Calculated properties

## hydroxylated monoclinic HfO2(-111), with 2.3 terminal OH and 2.3 bridging OH per nm², band of the bend of OH bonded to two Hf (the higher in wavenumber of 2 such; 2 modes per cell) at the reacting site before the step O-H* + MoO2Cl2 → O-MoO2Cl* + HCl, 1.3 nm² cell
r²SCAN+rVV10 results
remark: such values missed their lab check in r2SCAN+rVV10
lowest harmonic frequency in the band: 1081 cm-1
highest harmonic normal-mode frequency within the band: 1089 cm-1

## a 3-atom Ru cluster on Si(111), with one H on each top Si atom, lowest form found, including any reaction with the surface
GGA-PBEsol results
remark: the same calculation in r2SCAN+rVV10 missed its lab check; it reacts with the surface, and a lower structure may well be missing
average adatom–adatom binding energy per atom of the cluster, isolated-adatom reference (positive = attractive): 0.92 eV
energy per atom relative to the bulk metal: 1.13 eV
E_b = (E_slab + n E_atom − E_cluster/slab)/n: 6.64 eV

## gaseous ZnMe(CH2tBu)
PBE0-D3(BJ) results
minimum Zn-C distance from the central atom to a ligand: 1.928 angstrom
longest center-to-ligand Zn-C distance: 1.941 angstrom
IAO atomic charge at the Zn centre: 1.16 e
Q_Bader of the central Zn: 0.81 e

## amorphous SiO2 with 4.1 OH per nm², Si atom (in a molecule with no bond to the surface; bonded to N and 3 C; one of 2 alike) of intact adsorbed SiMe3(NHSiMe3), coverage 0.69 per nm²
HSE06 ΔSCF on r²SCAN+rVV10 geometries results
remark: its lab check passed, but had no case like this; one small patch, and a learned potential made the glass; the surface is metastable, as it has a lower form
silicon 2p3/2 ionisation energy referred to the adsorbate-free surface's vacuum level after calibration against a single measured line: 105.77 eV
Si 2p3/2 binding energy shift relative to the substrate peak: -3.15 eV

## the reaction Ir(CH3)F5* → IrF5* + CH3* on Al/Ir-terminated IrAl(110)
r²SCAN+rVV10//rev-vdW-DF2 results
remark: this method puts whole depositions too far uphill
reaction energy relative to isolated adsorbed species, without coadsorbate interactions: -1.13 eV

## amorphous InGaZnO4 generated with a cooling rate of 3 K/ps, Ga atom (bonded to 6 O at 1.88 to 2.26 Å), defect-free, melt-quenched sample 8
HSE06 on r²SCAN geometries results
remark: such values missed their lab check; a learned potential made the glass
⁷¹Ga quadrupole coupling constant (C_Q): -12.1 MHz

## Co_4 cluster adsorbed on Cu(111), adsorbed without reacting with the surface
RPBE results
remark: the same calculation in r2SCAN+rVV10 missed its lab check
energy of the heaped or upright form less the flat-lying form: 0.36 eV

## tungsten nickel nitride (W3Ni2N) (space group No. 213), r2SCAN-relaxed structure
HSE06 + Boltzmann transport with a constant relaxation time results
remark: the same calculation in r2SCAN missed its lab check on Hall coefficients for a constant mean free path
weak-field ordinary Hall coefficient at 295 K: 5.24 ×10⁻¹⁰ m³/C

## beta-N4Si3 (space group No. 176), point defect B_i
r²SCAN results
d_NN(B–N) at q = +3: 1.44 angstrom
d_NN(B–N) at q = -3: 1.64 angstrom

## SiCl2N(CH3)2 on the Si-terminated (111) surface of NiSi2
rev-vdW-DF2 results
nearest-neighbour distance from adsorbate Si to surface Si: 2.35 angstrom
C-N bond length of the adsorbed species: 1.46 angstrom
N-Si bond length of the adsorbed species: 1.71 angstrom
Si-Cl bond length of the adsorbed species: 2.08 angstrom

## intermetallic TiAl3 (space group No. 139), V_Ti–H complex, 1 Ti and 3 Al around the H atom, energy to form the vacancy counted, H2 gas as the H source, removed Ti placed in a pure Ti reservoir
r²SCAN results
remark: not checked against measurements; a site further from the vacancy may bind it more
solution energy E_sol excluding zero-point energy: 2.94 eV
ZPE-corrected solution energy: 2.97 eV

## Ti segregated at the Σ3 (111)[1-10] symmetric tilt grain boundary in fcc Rh, substituting for Rh in the grain-boundary plane, one solute per 0.75 nm² of GB area
r²SCAN results
remark: this method missed its lab check
impurity segregation energy with respect to the substitutional position in bulk Rh (negative = attractive): -0.03 eV

## gaseous GeH3(SH)
PBE0-D3(BJ) results
dipole moment of the molecule, μ: 1.32 D
highest occupied molecular orbital (HOMO) energy: -7.31 eV
computed ΔE_HOMO-LUMO: 6.79 eV
zero-point energy (ZPE): 85.1 kJ/mol
S°(298 K): 287 J/(mol K)
calculated harmonic wavenumber of the strongest IR absorption band: 2153 cm-1

## α-Al2O3, point defect Mo_i, lowest-energy configuration for each charge state
HSE06 results
remark: not checked against measurements
V_rel (q = +1, E_F = VBM): 18.0 Å^3
charge-state +1 relaxation volume, Fermi level pinned to the conduction band edge: 26.2 Å^3

## gas-phase reaction LaCp2(SMe) → LaCp2 + SMe
ωB97M(2)//PBE0-D3(BJ) results
remark: not checked against measurements
enthalpy of bond dissociation at 298 K: 363.8 kJ/mol

## adsorbed Ru monomer on a pseudomorphic Cu double layer on Ir(111)
r²SCAN+rVV10 results
remark: not checked against measurements; the adatom is metastable, as it's lower once it enters or rearranges the surface; it's partly embedded in the top layer; the added element's arrangement is assumed
E_d (hopping, easiest direction): 0.260 eV
E_exch, barrier for swapping with a top-layer atom: 0.210 eV

## gas-phase reaction Ag(hfac)(NCMe) → Ag(hfac) + MeCN, NCMe: acetonitrile, hfac: hexafluoroacetylacetonato
a collision-limit estimate on PBE0-D3(BJ) results
remark: not checked against measurements
maximum possible log10 k∞ at 200 °C, k∞ in s⁻¹: 5.5
maximum possible log10 k∞ at 300 °C, k∞ in s⁻¹: 7.4
maximum possible log10 k∞ at 400 °C, k∞ in s⁻¹: 8.8

## BAs (space group F-43m), in tension along [100], other stresses relaxed
r²SCAN results
relative change in volume ΔV/V_0 under 30% tensile strain: 27.5 %
relative change in volume ΔV/V_0 under 32.5% tensile strain: 29.8 %
relative change in volume ΔV/V_0 under 35% tensile strain: 32.3 %
relative change in volume ΔV/V_0 under 37.5% tensile strain: 33.7 %

## clean (0001) facet of Ru, reaction HfCp2Cl2 → Hf(C5H5)2Cl* + Cl* (HfCp2Cl2 = dichlorobis(cyclopentadienyl)hafnium) at a full inhibitor layer of bis(dimethylamino)dimethylsilane (bound by SiMe2(NMe2)2 → SiC6H17N2* + ½ H2; 1.9 per nm²), less one molecule per cell,, surface cell area 1.57 nm²
rev-vdW-DF2//r²SCAN+rVV10 results
remark: not checked against measurements
reaction energy to the adsorbed products, relative to the separated reactants: -0.65 eV

## surface reaction Zn(C2H5)2F(ads) + MoOF3(ads) → MoO(C2H5)F3(ads) + Zn(C2H5)F(ads) on Mo(110)
harmonic transition-state theory on r²SCAN+rVV10//rev-vdW-DF2 results
remark: the same calculation in rev-vdW-DF2 missed its lab check on barriers; a bond is so stretched that an adsorbate may be little more than its pieces; the barrier may be far too high, as the path may not begin at the reactant's lowest pose; only an estimate, as no saddle converged
log₁₀(k_1/s⁻¹), forward step, per site with θ = 1 for each adsorbed reactant, T = 200 °C: -0.8
log₁₀(k_1/s⁻¹), forward step, per site with θ = 1 for each adsorbed reactant, T = 300 °C: 1.5
log₁₀(k_1/s⁻¹), forward step, per site with θ = 1 for each adsorbed reactant, T = 400 °C: 3.2

## gas-phase dissociative ionization e⁻ + ZnH(NMe2) → ZnH⁺ + NMe2 + 2 e⁻
CCSD(T)//ωB97X-D3(BJ) results
remark: not checked against measurements
thermodynamic threshold energy at 0 K: 11.02 eV

## amorphous In-Ga-Zn-O (In:Ga:Zn = 1:2:1), O atom (bonded to 3 Ga and 1 Zn; to 2 Ga and 1 Zn without the defect; 2.66 Å from the defect) at interstitial H (charge -1; as a hydroxyl; nearest metals Ga at 2.5 Å, Ga at 2.6 Å, Ga at 2.6 Å, Ga at 2.6 Å and In at 2.6 Å)
r²SCAN results
remark: not checked against measurements; a learned potential made the glass; metals trap two of the electrons, and in HSE06 such forms are almost never as stable as charge +1; without the cell's charged background, about 0.2 eV higher per unit of positive charge; with the core hole its sign may differ
initial-state ΔBE(O 1s) vs. the O mean in the defect-free film: -0.07 eV
defect-induced initial-state shift in the O 1s binding energy of the same atom: -0.18 eV

## amorphous indium gallium oxide with an atomic In:Ga ratio of 3:1, Ga atom (with a share of the trapped electrons; neighbours O at 1.86, 1.89 and 1.90 Å; nearest metal In at 2.59 Å; 2.46 Å from the defect) at interstitial H (charge -1; as a hydroxyl; nearest metals Ga at 2.5 Å, In at 2.6 Å, In at 2.9 Å, Ga at 3.0 Å and In at 3.1 Å)
LAK on r²SCAN geometries results
remark: such values missed their lab check; a learned potential made the glass; metals trap two of the electrons, and in HSE06 such forms are almost never as stable as charge +1
⁷¹Ga quadrupole coupling constant (C_Q): -15.4 MHz
EFG tensor asymmetry: 0.61

## bare WC(0001), ending in W, reaction MoCl5 → MoCl4* + Cl* at a full inhibitor layer of aniline (bound by aniline → C6H6N* + ½ H2; 3.4 per nm²), 0.88 nm² periodic slab, gas held at 10 Pa
transition-state theory on optB88-vdW//r²SCAN+rVV10 results
remark: not checked against measurements; each molecule is taken to wait as the bound ion; from a constrained structure, not a true saddle; other bonds change too; the adsorbed precursor is ionized, so this holds only at about one per cell; the top may be a constrained point on the way into the layer; with estimated vibrations
log10 of the net rate per site in s⁻¹ at 250 °C, ignoring competing reactions: 2.3
log10 of the net rate per site in s⁻¹ at 400 °C, ignoring competing reactions: 3.9
log10 of the net rate per site in s⁻¹ at 550 °C, ignoring competing reactions: 4.0